Simulation summary

| Crystal | Symmetry | Method | Remark | ω_max(Γ) [1/cm] |
|---|---|---|---|---|
| Ba1 Hg1 Rb1 Sb1 | F-43m | vdW-DF3-opt2 | without LO-TO splitting | 98 |
| Au1 Mo1 V2 | P4/mmm | PBEsol | without LO-TO splitting | 281 |